DFT results

- Fe-Co-Pd-Cu compound Fe$_3$CoPdCu in Amm2, No. 38: r²SCAN density of states within about 0.2 eV of the Fermi energy 0.600 states/eV per atom, spin polarization ratio near the Fermi energy -51.68 %, largest atomic spin magnetic moment 3.038 μB